First-principles data

compound  space group  system  theory  remark  result  experiment
PbSrTi₂O₆  P4mm  -  PW91  -  hole mass (harmonic mean over directions) 1.516 m_e  -
HfZrTi₂Si₄  Pmmm  at 6 gigapascals  GGA-PBEsol  -  density of states within about 0.2 eV of the Fermi level 0.496 states/eV per atom  -
ordered Hg₀.₅Zn₀.₅Se  P3m1  -  GGA-PBEsol  -  lattice constant a 4.143 Å; lattice constant c 20.60 Å; density 6.898 g/cm³; mean distance to the nearest neighbour 2.509 Å; shortest distance from Zn to its first shell of neighbours 2.429 Å; longest distance from Zn to its first shell of neighbours 2.503 Å  -
zinc-blende CdSe  F-43m  -  r²SCAN  -  Poisson's ratio (Hill average) 0.368; longitudinal speed of sound in a polycrystal 3.623 km/s; transverse speed of sound in a polycrystal 1.657 km/s; elastic Debye temperature 181.1 K  CdSe (P63mc): Poisson's ratio = 0.37, longitudinal speed of sound = 3.57 km/s (single crystal, low temperature, resonant Brillouin scattering), Debye temperature = 181 K; CdSe (hexagonal, class 6mm, P63mc): transverse speed of sound = 1540 m/s (piezoelectrically stiffened shear mode v4D)
InTaCl₈  P2  -  PBE+D3(BJ)  -  calculated smallest direct gap 2.666 eV  -
LaCuZn  Imm2  -  PET-OMat-S (machine-learned potential)  -  bulk modulus 54 GPa  -
ScBiO₃  R32  -  SevenNet-l3i5 (machine-learned potential)  -  formation energy -2.29 eV/atom  -
Sr2RuTaO6  P4/mmm  +1.6% biaxial strain in the (001) plane, other dimensions held  r²SCAN  doubtful  energy relative to the unstrained cell 8.889 meV/atom  -